CuAgSb2 (Pm); DFT-HSE06 (remark: doubtful: it includes the strain energy of another functional's geometry); AgSb–CuSb mixing energy (Cmcm endmembers as reference) 27.56 meV per atom
Cu$_3$AgSb$_4$ (No. 8); PET-OMat-S (machine-learned potential) (remark: doubtful); AgSb–CuSb mixing energy (Cmcm endmembers as reference) 20.44 meV per atom